Simulation summary

rev-vdW-DF2 predicts that As2Cl2Zn [P-3m1] has a mass per unit volume of 4.07 g/cm3 and an energy above the lowest-energy combination of other phases of 37 meV per atom.
r2SCAN+U predicts that CrF4Li2 [C2/m] has a calculated band gap of 2.4 eV.
r2SCAN gives B4N3Sc4Ti [P-3m1] a mean atomic volume of 10 A^3/atom.
r2SCAN+rVV10 predicts that LiY6Al3Se14 [P3] has an incompressibility of 58 GPa.